DFT results

Crystal & Theory & Remark & Inverse interface capacitance with frozen ions [m²/F] & Added equivalent oxide thickness with frozen ions [Å] \\
\hline
Ta(100) (Im3̄m) with a LaAlO₃(011̄2) (R3̄c) overlayer & r2SCAN+rVV10 & an idealized interface; this method failed its lab check & 1.2 & 0.4 \\
Ru(101̄1) (P6₃/mmc) with a SiO₂(110) (I4̄2d) overlayer & r2SCAN+rVV10 & an idealized interface; this method failed its lab check & -2.9 & -1.0 \\